SevenNet-l3i5+D3(BJ) (machine-learned potential) predicts that hexagonal BaCl2 (-0.5% uniaxial strain along [11-20]) (remark: without LO-TO splitting) has a highest optical phonon frequency at Γ of 219 cm^-1.
PBEsol predicts that orthorhombic SnSi2Ge3 (space group Imm2) (-3% uniaxial strain along [010]) (remark: doubtful: the gap is so narrow that the bands may be crossed or inverted) has a theoretical electronic band gap of 0.1 eV.
rigid-ion Morse (force field) predicts that hexagonal Sn3Zn2O8 (space group P63mc) (-1% biaxial strain in the (0001) plane) has a total energy per atom referenced to zero strain of 2.515 meV/atom and an average in-plane stress (σ_xx + σ_yy)/2 (tensile > 0) of -3.373 GPa.
optB88-vdW predicts that trigonal Pb3S2Se (space group P-3m1) has a bulk modulus of 55 GPa.
PBEsol0 gives cubic CuLi2Sb (space group F-43m) a theoretical min. direct gap of 2.138 eV.
PBE+D3(BJ) gives Ca2O (space group R-3m) a theoretical density of 2.536 g cm⁻³, a mean nearest-neighbour distance of 2.451 Å, a unit-cell edge length a of 3.515 Å, a c-axis length of 17.65 Å and an average O-site bond length (6 nearest neighbors) of 2.451 Å.
PBE predicts that cubic K3PBr6 (space group Fm-3m) has a theoretical electronic band gap of 2.5 eV.
MACE-MPA-0+D3(BJ) (machine-learned potential) predicts that trigonal MgGeN2 (space group P3m1) has an E_form of -0.6 eV per atom.
PBEsol+SOC gives hexagonal LaAs (space group P63/mmc) (started as NiAs type) (remark: doubtful) an electronic density of states near the Fermi level (within about 0.2 eV) of 0.144 states/eV per atom.
r²SCAN predicts that monoclinic VLi4F8 (space group P2) has a max. atomic spin moment m_s of 0.970 μ_B.
PBE predicts that Y3In5N8 (space group Cmm2) (-2.4% biaxial strain in the (001) plane) has a hole effective mass (harmonic mean over directions) of 0.615 m_0.
HSE06@PBE predicts that rhombohedral ordered Na0.5Li0.5Ta0.5Nb0.5O3 (space group R3) (+2.4% biaxial strain in the (0001) plane) has a theoretical min. direct gap of 4.970 eV.